Simulation summary

crystal & space group & system & method & average DOS within approximately ±0.4 eV of the Fermi level [states/eV per atom] \\
\hline
orthorhombic Al12NiRu & Amm2, orthorhombic & neutral interstitial H atom (H_{i}), 28-atom supercell & r²SCAN & 0.365 \\